First-principles data

When a (001)-oriented Fe4PdNi7 surface (P-1) (6.1-Å-thick slab) is calculated with HSE06 hybrid DFT, the work function is 4.86 eV. We ran HSE06 hybrid DFT on a neutral Zn antisite on the Cd site (Zn_Cd) (site 2 of 2) in ordered Cd0.5Zn0.5S (Pmm2) (24 atoms/cell) and found that its computed widest gap near the Fermi level is 2.542 eV and its computed gap between filled and empty levels is 2.542 eV. When Sc3InN2 (P63/mmc) is calculated with HSE06 hybrid DFT, the formation energy is -1.58 eV per atom. When a sheet of TiCrCl6 is calculated with DFT-LDA, the work function is 5.15 eV. We ran r2SCAN meta-GGA on a (001)-oriented ordered Mg0.5Zn0.5O surface (I4_1/amd) (4.3-Å-thick slab) and found that its mean distance to the nearest neighbour is 2.102 Å, its distance between the film's outermost nuclei is 2.251 Å and its shortest distance between two atoms is 2.089 Å. When Zn at the Al position (Zn_Al) (next to 4 P) in ordered In0.25Al0.75P0.75Sb0.25 (R3m) (site fraction 1/12) is calculated with optPBE-vdW (remark: doubtful: the moment doesn't fit the electron count, so bands are partly filled on this k-mesh), the net spin moment of the cell is 0.551 μB and the largest spin moment on one atom is 0.054 μB. We ran MACE-MPA-0 (machine-learned potential) on a neutral H interstitial (H_i) in Ga4BAs3Sb2 (R3m) (40-atom cell, μi = μi(pure element)) and found that its formation energy is 0.06 eV. When a (110)-oriented Ga2SiS surface (I-42d) (11.7-Å-thick slab) is calculated with HISS (remark: doubtful: it includes the strain energy of another functional's geometry), the surface energy is 0.80 J/m². When the (110) surface of Ca2ZnGa6 (C2/m) (20.1 Å film) is calculated with r2SCAN meta-GGA, the density of states within about 0.2 eV of the Fermi level is 0.320 states/eV per atom. When a neutral O vacancy defect (Vac_O) (next to 3 Al) in CdAl2SnO6 (P-3m1) (30 atoms/cell) is calculated with r²SCAN+D3(BJ), the mean outward shift of the defect site's first shell of neighbours is -0.042 Å and the largest shift of a host atom is 0.338 Å. We ran SevenNet-0 (machine-learned potential) on a neutral Li interstitial (Li_i) in CsRbTeF6 (P3) (27-atom cell, μi = μi(pure element)) and found that its formation energy is -2.50 eV. We ran r2SCAN meta-GGA on S substituting for O in NaO (P63/mmc) (1 in 16) (remark: doubtful) and found that its substitution energy is 0.73 eV. We ran DFT (PBEsol) on a neutral Li vacancy defect (Vac_Li) in LiFeO3 (R-3) (40 atoms/cell) (remark: doubtful: the moment doesn't fit the electron count, so bands are partly filled on this k-mesh) and found that its net spin moment of the cell is 0.508 μB and its largest spin moment on one atom is 2.067 μB. We ran r²SCAN+D3(BJ) on a neutral Zr vacancy defect (Vac_Zr) in HfZrN2O (I4mm) (25-atom cell, μi = μi(pure element)) and found that its formation energy is 14.46 eV. We ran r2SCAN meta-GGA on the (001) surface of LaPd2Au (Pmma) (13.7 Å film) and found that its density of states within about 0.2 eV of the Fermi level is 0.380 states/eV per atom. We ran HSE06+D3 on a sheet of Sn3S5Se (P31m) (1 ML) and found that its cleavage energy is 0.21 J/m². When Zn at the Pt position (Zn_Pt) (11-fold site) in Pt2Si (P31m) (site fraction 1/18) is calculated with r2SCAN meta-GGA, the density of states within about 0.4 eV of the Fermi level is 0.143 states/eV per atom. When As at the S position (As_S) (site 2 of 8) in ordered Hf0.8Zr0.2S1.6Te0.4 (P3m1) (site fraction 1/24) is calculated with r²SCAN+D3(BJ), the substitution energy is 3.01 eV. When Pd at the Pt position (Pd_Pt) in Cu3Au-type PtCu3 (site fraction 1/8) is calculated with r²SCAN+SOC, the density of states within about 0.4 eV of the Fermi level is 0.470 states/eV per atom. We ran GAM on a neutral Se interstitial in Cd7S5Se2 (I-4m2) (28-atom cell, from the pure elements) (remark: doubtful: it includes the strain energy of another functional's geometry) and found that its formation energy is 2.48 eV. When Sc at the Ta position (Sc_Ta) in TaMoN (P4/nmm) (site fraction 1/8) is calculated with HSE06 hybrid DFT, the density of states within about 0.4 eV of the Fermi level is 0.194 states/eV per atom. When Au at the Ir position (Au_Ir) in Mg2Ir2Si (C2/m) (site fraction 1/12) is calculated with OFR2, the density of states within about 0.4 eV of the Fermi level is 0.372 states/eV per atom. We ran HSEsol on a (010)-oriented MnNi5 surface (Cmmm) (5.2-Å-thick slab) and found that its computed band gap is 0.00 eV. We ran DFT (PBEsol) on Y5AsSb4 (I4/mmm) and found that its formation energy is -1.26 eV per atom. When a neutral Au vacancy defect (Vac_Au) in AuAl7 (Fm-3m) (64 atoms/cell) is calculated with r²SCAN-L, the density of states within about 0.4 eV of the Fermi level is 0.365 states/eV per atom. When Ga at the In position (Ga_In) (site 4 of 4) in In2BAs3 (P3m1) (site fraction 1/16) is calculated with AM05 (remark: doubtful: it includes the strain energy of another functional's geometry), the substitution energy is -0.47 eV. When As substituting for Sb in Y4SiSb2 (I-42d) (1 in 8) is calculated with HSEsol, the density of states within about 0.4 eV of the Fermi level is 0.687 states/eV per atom. When a neutral Te vacancy defect (Vac_Te) (next to 2 Cd, 2 Pb and 2 Sn) in Pb3CdSn2Te6 (Pm) (24-atom cell, μi = μi(pure element)) is calculated with optB88-vdW (remark: doubtful: it includes the strain energy of another functional's geometry), the formation energy is 1.81 eV. When Ba4HfSn2RuO12 (R-3m) is calculated with MACE-MPA-0 (machine-learned potential), the formation energy is -2.51 eV per atom. We ran DFT (PBEsol) on a (10-10)-oriented Y3PdAl5 surface (P-62m) (12.1-Å-thick slab) and found that its surface energy is 1.56 J/m². When N at the C position (N_C) in Mo4InGeC2 (P-6m2) (site fraction 1/8) is calculated with r2SCAN meta-GGA, the density of states within about 0.4 eV of the Fermi level is 0.573 states/eV per atom. We ran r2SCAN meta-GGA on the (100) surface of ZrCuSi2 (P4/nmm) (3.7 Å film) (remark: doubtful: it includes the strain energy of another functional's geometry) and found that its surface energy is 1.76 J/m².